DFT results

| Compound | System | Theory | Remark | Result |
|---|---|---|---|---|
| thermal ALD of Ru on Ru(10-15) from Ru(acac)3, then HCOOH | doses: 10 Pa for 2 s then 100 Pa for 10 s, with 5 s purges, acac: acetylacetonate | a mean-field microkinetic model on r2SCAN+rVV10//rev-vdW-DF2 (worse than guessing on published processes) | this model missed its lab check; every site acts as a step edge in the model; the precursor already loosens a ligand as it lands; the model has no sink for the precursor's carbon, so any that stays limits growth; no growth of Ru; that may be false, as this functional puts deposition too far uphill; not yet steady; may be a numerical spike | net Ru growth per cycle (200 °C) 0.086 atoms/nm² |
| thermal atomic layer deposition of RuSi from sequential pulses of RuH$_{2}$(PF$_{3}$)$_{4}$, SiH$_{4}$ and H$_{2}$ on the Ru/Si-terminated (110) surface of CsCl-type RuSi | doses: 10 Pa for 2 s then 100 Pa for 10 s then 100 Pa for 10 s, with 5 s purges | a mean-field microkinetic model on optB88-vdW//rev-vdW-DF2 (worse than guessing on published processes) | this model missed its lab check; growth from the precursor alone may be false; self-limited growth, off the film's composition, with solid SiP favoured; not yet steady | net Ru growth per cycle (100 °C) 0.62 atoms/nm²; net Si growth per cycle (100 °C) 0.93 atoms/nm² |